crystal & case & functional & remark & result \\
\hline
amorphous phase of InGaZnO$_{4}$ (270 K/ps quench) & O atom (bonded to 4 In at 2.13 to 2.35 Å), sample 6, generated by quenching, no defect introduced & DFT (r2SCAN) & such values missed their lab check; a learned potential made the glass & ¹⁷O C_Q -2.19 MHz; asymmetry η$_{Q}$ of the quadrupole coupling tensor 0.68 \\
indium gallium oxide (amorphous, 3 In per 1 Ga) & O atom (bonded to 4 In and 1 Ga at 2.15 to 2.51 Å), sample 4, generated by quenching, no defect introduced & HSE06 on r2SCAN geometries & such values missed their lab check; a learned potential made the glass & ¹⁷O C_Q 2.20 MHz \\
amorphous In-Ga-Zn oxide (In:Ga:Zn = 1:1:4) & O atom (bonded to 1 Ga and 3 Zn; 3.99 Å from the defect) at an O vacancy (charge 0; the missing O was bonded to 4 Zn; nearest metals Zn at 1.7 Å, Zn at 1.8 Å, Zn at 2.0 Å, Zn at 2.1 Å and Zn at 2.8 Å) & HSE06 on r2SCAN geometries & such values missed their lab check; a learned potential made the glass & ¹⁷O C_Q -1.42 MHz \\
amorphous Ga-Zn oxide (Ga:Zn = 1:5) & O atom (bonded to 1 Ga and 3 Zn at 1.82 to 2.08 Å), defect-free, quenched sample 2 & LAK on r2SCAN geometries & such values missed their lab check; a learned potential made the glass & ¹⁷O C_Q -2.51 MHz \\